Calculated properties

crystal	space group	system	functional	volume [Å³ per atom]
caesium bismuthide	Fm3̄m, No. 225	at 2 GPa	PBEsol	42.3
cobalt rhodite	Fd3̄m, No. 227	-1% biaxial strain in the (001) plane	MACE-MPA-0 (machine-learned potential)	11.3